Computed values

ωB97X-D3(BJ) predicts that the transition state of the gas-phase protolysis Ni(CH2CHCH2)Cp + (CH3)2NNH2 → Ni(CH3N(CH3)NH)Cp + CH3CHCH2 (reaction path with 2S+1 = 1) has a breaking Ni–C bond length of 2.04 Å, a breaking-bond Ni-C MBO of 0.98, a breaking H–N bond length of 1.38 Å, a breaking-bond H-N MBO of 0.34, a distance between the Ni and N atoms of the bond being made of 1.88 Å and a BO_Mayer(Ni–N) of the forming bond of 0.73.

ωB97X-D3(BJ) gives the product complex of the gas-phase protolysis NiCp2 + PH3 → Ni(PH2)Cp + CpH (in the S = 1 spin state) a Ni-C bond length (bond that breaks during the reaction) of 2.53 Å, a MBO of the Ni–C bond that breaks in the reaction of 0.36, a H-P bond length (bond that breaks during the reaction) of 4.88 Å, a MBO of the H–P bond that breaks in the reaction of 0.00, a Ni-P bond distance (bond that forms during the reaction) of 2.26 Å and a Mayer bond order of the Ni–P bond formed in the reaction of 1.00.